At the rev-vdW-DF2 level, cyclo-CCH(O)CH<sub>2</sub>CH<sub>2</sub>CHCHCH<sub>2</sub>CH<sub>2</sub>_ads at the Rh(100) surface shows a shortest bond from adsorbate O to surface Rh of 2.07 Å, a shortest bond from adsorbate C to surface Rh of 2.01 Å, a shortest bond from adsorbate H to surface Rh of 1.91 Å, a O-C bond length within the adsorbate of 1.43 Å, a longest C-C bond length within the adsorbate of 1.54 Å and a C-H bond length within the adsorbate of 1.15 Å.